r²SCAN predicts that cubic Ag3 Ge3 P6 Sn2 in I-43m, no. 217 has a formation energy of -0.1 eV/atom.
r²SCAN predicts that trigonal Ag1 Sc1 Se2 in P3m1, no. 156 has a density of 5.41 g/cm³, an energy above competing phases of 21 meV/atom and a cohesive energy of 4.25 eV/atom. As measured, Ag1 Sc1 Se2 (orthorhombic, AgErSe2 type, P212121) has a density of 5.33 g/cm³ (X-ray density).
r²SCAN gives trigonal Ba1 Mg1 O2(11-21) surface in P3121, no. 152 a surface energy of 1.1 J/m2.
r²SCAN predicts that monoclinic Cu4 Ge1 S4 in P21/c, no. 14 has a net magnetic moment of 0.0 μB/atom.
r²SCAN+rVV10 predicts that tetragonal As4 Ca2 Co3 in P-4m2, no. 115 has a shear modulus of 58 GPa and a Young's modulus of 144 GPa.
r²SCAN predicts that orthorhombic Cu1 O4 Se1 in Pnma, no. 62 has a density of 4.61 g/cm³, an energy above competing phases of -26 meV/atom and a cohesive energy of 3.63 eV/atom.
r²SCAN, for the best-conducting or the mean polarisation predicts that A15 Ti3Ir in Pm-3n (remark: above a zero of ε1 at 1.21 eV that is too damped to count) has an energy of the lowest plasmon for the best-conducting or the mean polarisation of 10.46 eV.
r²SCAN predicts that monoclinic La2 Mn2 N1 Si2 in C2/m, no. 12 has a volume of 19 Å³/atom.